Simulation summary

Calculations on the gas-phase dissociation BMeEt⁻ → BMe + C2H5⁻ with ωB97M-V//ωB97X-D3(BJ) (remark: not checked against measurements) yield an energy of dissociation at 0 K of 3.37 eV.
Calculations on the gas-phase dissociation HNiPr2⁺ → NHiPr⁺ (rearranged) + iPr (parent molecule: diisopropylamine) with ωB97M-V//ωB97X-D3(BJ) (remark: not checked against measurements) yield an energy of dissociation at 0 K of 0.44 eV.
With ωB97M-V//ωB97X-D3(BJ), we obtain for the gas-phase dissociation C2HF5⁻ (much stretched) → CF3⁻ + CHF2 (parent molecule: pentafluoroethane) (remark: not checked against measurements; the ion is at best metastable) an energy of dissociation at 0 K of 1.47 eV.
Calculations on the gas-phase dissociation ZrCp2Me⁺ → ZrCp2 + CH3⁺ with ωB97M-V//ωB97X-D3(BJ) (remark: not checked against measurements) yield an energy of dissociation at 0 K of 6.98 eV.